DFT results

Compound, Space group, Case, Functional, Remark, Result
α-cristobalite SiO2(101) with 4.9 single silanols per nm², -, "reaction O-H* + O-SiCl3* → (O)2SiCl2* + HCl (later ligand exchange; following O-H* + SiCl4 → O-SiCl3* + HCl; the grafted Si is bonded to one O of the surface), 1.63 nm² cell", RPBE//r2SCAN+rVV10, r2SCAN+rVV10 missed its lab check on barriers, E_a 1.65 eV; reverse barrier from the adsorbed products 1.50 eV
alpha-aluminum oxide, -, "La incorporated on the Al sublattice paired with an O-site vacancy, spin-polarized, total moment 1 μB at charge state +1 and 0 μB at charge state 0", r2SCAN + one-dimensional multiphonon theory with HSE06 coupling, "other routes probably dominate; such values missed their lab check badly, and real capture can be far faster", direct MPE electron capture cross section at 300 K (initial charge +1) 5.5e-18 cm²
an extra Mn atom in organosilicate glass (SiCOH) with one methyl group to each Si, -, "charge +1, Fermi level at mid-gap, mean over cells' lowest sites", HSE06 on r2SCAN geometries, not checked against measurements; the glass is a bond-switching model, formation energy with μ_Mn set to the energy of an isolated Mn atom -0.56 eV
"amorphous mixed oxide of indium, gallium and zinc in the atomic proportions 4:1:1", -, "In atom (bonded to 5 O; 1.79 Å from the defect) at an O vacancy with one H 3.5 Å away (charge -1; as H on metal; the missing O was bonded to 2 In and 1 Ga; the metals nearest to the vacant site are In at 1.7 Å, In at 1.8 Å, In at 2.1 Å, In at 3.0 Å and In at 3.6 Å)", LAK on r2SCAN geometries, "such values missed their lab check, which had only other elements; a learned potential made the glass; it may ionize in a larger cell; metals trap two of the electrons, and in HSE06 such forms are almost never as stable as charge +1", C_Q(¹¹⁵In) 126 MHz
cubic Co (cobalt), No. 225, "freestanding 1.1-nm-thick (110)-oriented thin film, 9 atomic layers thick, [001] transport direction, T = 300 K", r2SCAN on rescaled PBEsol geometries, not checked against measurements; a lower magnetic state may have been missed, ballistic conductance per unit width for a Fermi level shift of -0.2 eV 14.9 G₀/nm; ballistic conductance per unit width for a Fermi level shift of -0.1 eV 15.8 G₀/nm; ballistic conductance per unit width for a Fermi level shift of +0.1 eV 17.1 G₀/nm; ballistic conductance per unit width for a Fermi level shift of +0.2 eV 17.4 G₀/nm
diamond (carbon), -, "substitutional Mg paired with the H interstitial, charge 0, Cs symmetry, local vibrational mode: the highest of 2, mainly a stretch of C-H", DFT-r2SCAN, may depend on the cell's size and k-points, proportion of the vibrational mode's kinetic energy localised on the hydrogen of the defect 0.95; kinetic energy distribution (KED) fraction for one carbon atom 1.04 Å from the defect's hydrogen 0.05; angular deviation from ⟨111⟩ of the motion of the hydrogen atom in the defect 6 deg
"O3 adsorbed on H-terminated Ge(111), with one H on each top Ge atom", -, "non-dissociative adsorption, θ = 0.80 nm⁻²", r2SCAN+rVV10, "at best metastable, as a reacted form is lower in r2SCAN+rVV10", deformation energy of the substrate 0.86 eV; adsorbate preparation energy 0.93 eV; interaction energy between the distorted adsorbate and distorted surface -2.59 eV; dispersion component of the adsorption energy from the nonlocal correlation functional -0.17 eV; ΔZPE_ads 0.01 eV; largest harmonic wavenumber of the adsorbed species 1264 cm⁻¹
monoclinic InGaZnO4 (IGZO), No. 10, "N interstitial, Ga and Zn ordered in rows, charge 0, spin 1/2, about Cs symmetry, nucleus: N with 1 O at 1.34 Å, 1 Ga at 1.91 Å and 1 In at 2.18 Å, part of the defect and with the most spin", DFT-HSE06, -, local p-channel spin population (PAW-sphere projection) 0.494 electrons
simulation model 2 of a non-crystalline SiO2 layer over non-crystalline InGaZnO4, -, Zn atom (bonded to 3 O at 1.89 to 1.97 Å and 1 F at 2.14 Å; bonded to the added F; 4.2 Å into the amorphous InGaZnO4 from the interface) at an O vacancy with added F (charge +1; 3.5 Å into the amorphous InGaZnO4 from the interface) in a stack, DFT-HSE06, one small model of the interface, Zn IAO charge (ground state) 1.53 e
substitutional silicon on an palladium site in a-Pd80Si20, -, mean value over the sites sampled, DFT-r2SCAN, not checked against measurements; a learned potential made the glass; some hops differ from the host atom's; only 2 sites gave a value; sites were chosen for an easy hop of the host's atom, binding energy of the solute–V_Pd pair at neighbouring sites (positive = bound) 0.47 eV
amorphous form of Ga2O3, -, "mean spectrum of 64 random O atoms, defects: none, broadening: 1 eV, energy calibration: ZnO peak (expt.)", LAK with a full core hole on r2SCAN geometries, such values missed their lab check; a learned potential made the glass, onset energy of the oxygen K-edge NEXAFS spectrum at the 0.25 Mb level 532.72 eV; centroid energy of the O K-edge absorption spectrum between 528 and 548 eV 538.91 eV; O K-edge XAS peak position (only peak) 534.6 eV
AlN(10-10) with one OH on each surface Al atom and one H on each surface N atom, -, "C atom (in C2H6In; bonded to 3 H and In; one of 2 alike) of the adsorbed product of the step O-H* + InMe3 → O-InMe2* + CH4, at a coverage of 1.08/nm²", PBEsol ΔSCF on r2SCAN+rVV10 geometries, "its lab check passed, but had no case like this; the surface is metastable, as it has a lower form; the product may have lower forms", "C 1s binding energy (referenced to the vacuum level of the adsorbate-free surface, calibrated to one measured line) 288.60 eV"